| Compound | Space group | Theory | Highest polar LO phonon frequency [1/cm] | experiment |
|---|---|---|---|---|
| BaErAgS3 | C2/m | DFT-r2SCAN | 297 | - |
| ScKS2 | R-3m | DFT-r2SCAN | 375 | - |
| WAgBa2O6 | C2/m | r²SCAN and HSE06 | 726 | - |
| SnZn2GeN4 | I-4 | DFT-r2SCAN | 756 | - |
| InBS2 | R-3m | DFT-r2SCAN | 752 | - |
| ZnBe2S3 | Fdd2 | DFT-r2SCAN | 622 | - |
| zircon-type terbium orthoarsenate | - | DFT-r2SCAN | 935 | - |
| BaZnBO3F | P-6 | DFT-r2SCAN | 1348 | - |
| Gd2Zr2O7 (gadolinium zirconate) | Fd-3m | r²SCAN and HSE06 | 691 | - |
| K2S5 (dipotassium pentasulfide) | P212121 | r²SCAN and r²SCAN+rVV10 | 502 | - |
| NiNaIO6 | P312 | DFT-r2SCAN | 729 | - |
| Ba2Ca2BiSbS | I4mm | r²SCAN and r²SCAN+rVV10 | 398 | - |
| MoWTe2Se2 | P-6m2 | r²SCAN and r²SCAN+rVV10 | 297 | - |
| HgTe (mercury(II) telluride) | P3221 | r²SCAN and r²SCAN+rVV10 | 176 | HgTe (F-43m): zone-centre LO phonon = 138 cm⁻¹ (300 K) |
| Al2SrSe4 | Cccm | r²SCAN and r²SCAN+rVV10 | 415 | - |
| Zn2CdO3 | Cc | DFT-r2SCAN | 543 | - |
| Mn3MgCu2O8 | P4332 | PBEsol+U | 628 | - |
| Hg2TeBr3 | P21/c | r²SCAN and r²SCAN+rVV10 | 190 | - |
| Y2CF2 | P-3m1 | DFT-r2SCAN | 589 | - |
| Mg5CuO6 | C2/m | r²SCAN and HSE06 | 714 | - |
| CdAg2SiO4 | I-4 | DFT-r2SCAN | 913 | - |
| LiFe2F6 | P42nm | r²SCAN+U and HSE06 | 598 | - |
| RbHoS2 | R-3m | r²SCAN and r²SCAN+rVV10 | 298 | - |
| gamma-salt of tartar | - | DFT-r2SCAN | 1514 | - |